Simulation summary

Compound, Case, Functional, Remark, ¹⁷O C_Q [MHz], Quadrupole asymmetry parameter η
amorphous InGaZnO4 of low density (4.75 g/cm³), "O atom (of a hydroxyl; neighbours In at 2.23 Å (which has 5 O), In at 2.26 Å (5 O), Zn at 2.37 Å (4 O); H at 0.966 Å; 0.97 Å from the defect) at interstitial H (charge +1; as a hydroxyl; nearest metals In at 2.7 Å, In at 2.8 Å, Zn at 2.9 Å, In at 3.2 Å and In at 3.6 Å)", r²SCAN, such values missed their lab check; a learned potential made the glass; includes a lasting rearrangement of the glass, -6.70, 0.43